Crystal  Case  Theory  Remark  Bader charge of He [e]  Largest displacement of an atom of the glass [Å]  Strain energy of the glass [eV]
a-CaMgSi<sub>2</sub>O<sub>6</sub>  one He atom, static, min.-energy site, 1 cell, d(center–nearest atom) = 2.6 Å in pristine glass, min. contact d(He···O) = 2.65 Å  r2SCAN+rVV10  a learned potential made the glass  -0.02  0.05  0.00